* NaO2F2 (space group #12): HSE06 hybrid DFT density of states within about 0.2 eV of the Fermi level 0.300 states/eV per atom
* La-Pd-Sn compound LaPdSn (space group #187): HSE06 hybrid DFT formation energy -1.08 eV/atom